Simulation summary

BaNd2Sc2O7 (P42/mnm, No. 136) was studied in r2SCAN+rVV10, where its volume equals 14 Å³/atom. Within DFT-r2SCAN, Hf2TaMn3 (P4/mmm, No. 123) (without spin polarization) is found to have a volume of 15 Å³/atom. La4Ni3Rh (Pmm2) was studied in DFT-r2SCAN, where its volume equals 23 Å³/atom. MoMn3B4 (Pm, No. 6) was studied in DFT-r2SCAN, where its volume equals 9 Å³/atom. Within r2SCANh, SrHf4N6 (Cmcm, No. 63) is found to have a volume of 13 Å³/atom. Within r2SCAN+D4, TaSe5 (Cmcm, No. 63) (without spin polarization) is found to have a volume of 25 Å³/atom. YIn24Al7N32 (P1) was studied in r2SCANh, where its volume equals 14 Å³/atom. BaZnOTe (Cmcm, No. 63) was studied in DFT-r2SCAN, where its volume equals 24 Å³/atom.